Simulation summary

We ran CCSD(T)//ωB97X-D3(BJ) on Cl⁺ fragment ion production via e⁻ + TiCl₄ → TiCl₃ + Cl⁺ + 2e⁻ in the gas phase (remark: not checked against measurements; some of this molecule's thresholds have a large triples correction) and found that its thermochemical threshold E_th(0 K) is 16.86 eV.
We ran CCSD(T)//ωB97X-D3(BJ) on I⁺ fragment ion production via e⁻ + BCl₂I → BCl₂ + I⁺ + 2e⁻ in the gas phase (remark: not checked against measurements) and found that its thermochemical threshold E_th(0 K) is 13.61 eV.
When the gas-phase dissociative electron attachment e⁻ + GaMe2(CH2SiMe3) → GaMe(CH2SiMe3)⁻ + CH3 is calculated with B2GP-PLYP-D3(BJ)//ωB97X-D3(BJ) (remark: not checked against measurements), the thermochemical threshold E_th(0 K) is 2.06 eV.
We ran B2GP-PLYP-D3(BJ)//ωB97X-D3(BJ) on the gas-phase dissociative ionization e⁻ + tBuSH → CH3C(CH2)(CH3)SH⁺ (rearranged) + H + 2 e⁻ (parent molecule: tert-butanethiol) (remark: not checked against measurements) and found that its thermochemical threshold E_th(0 K) is 10.37 eV.
We ran CCSD(T)//ωB97X-D3(BJ) on the electron-induced dipolar dissociation of gaseous BrF₃ into F⁻ and BrF₂⁺ (remark: not checked against measurements) and found that its thermochemical threshold E_th(0 K) is 9.47 eV.
We ran r2SCAN-D4//ωB97X-D3(BJ) on the gas-phase ion-pair formation e⁻ + Ga(CH2tBu)Cl2 → GaCl2⁻ + CH2tBu⁺ (rearranged) + e⁻ (remark: not checked against measurements) and found that its thermochemical threshold E_th(0 K) is 6.42 eV.
We ran B2GP-PLYP-D3(BJ)//ωB97X-D3(BJ) on the electron-induced dipolar dissociation of gaseous W(CF₃)Cl₅ into Cl⁻ and W(CF₃)Cl₄⁺ (remark: not checked against measurements) and found that its thermochemical threshold E_th(0 K) is 7.14 eV.
When the gas-phase dissociative electron attachment e⁻ + VCl3I → VCl2I + Cl⁻ is calculated with B2GP-PLYP-D3(BJ)//ωB97X-D3(BJ) (remark: not checked against measurements), the thermochemical threshold E_th(0 K) is 0.04 eV.
We ran B2GP-PLYP-D3(BJ)//ωB97X-D3(BJ) on the gas-phase dissociative ionization e⁻ + Sb(iPr)Cl2 → Sb(iPr)Cl + Cl⁺ + 2 e⁻ (remark: not checked against measurements) and found that its thermochemical threshold E_th(0 K) is 16.32 eV.
When the gas-phase dissociative ionization e⁻ + CH2F → CH2 + F⁺ + 2 e⁻ is calculated with B2GP-PLYP-D3(BJ)//ωB97X-D3(BJ) (remark: not checked against measurements), the thermochemical threshold E_th(0 K) is 22.45 eV.
When the electron-impact fragmentation of CF₃NO gas into a rearranged CF₃N⁺ cation and the atomic anion O⁻ (parent molecule: trifluoronitrosomethane) is calculated with PBE0-D3(BJ)//ωB97X-D3(BJ) (remark: not checked against measurements), the thermochemical threshold E_th(0 K) is 14.59 eV.
We ran PBE0-D3(BJ)//ωB97X-D3(BJ) on the gas-phase dissociative ionization e⁻ + WCl5(NCMe) → WCl4(NCMe)⁺ + Cl + 2 e⁻ (NCMe: acetonitrile) (remark: not checked against measurements) and found that its thermochemical threshold E_th(0 K) is 9.90 eV.